Crystal & Space group & Theory & Result \\
\hline
Pa$_2$CO$_2$ & P$\bar{3}$m1, No. 164 & r²SCAN & ρ$_{calc}$ 11.43 g/cm3; ΔE vs. competing phases 57 meV per atom; atomisation energy per atom 7.68 eV per atom; electronic DOS g(E$_F$) 0.46 per eV per atom \\
yttrium bismuth telluride YBiTe$_3$ & R3m, No. 160 & r2SCAN+rVV10 & net magnetization 0.00 μ_B/atom \\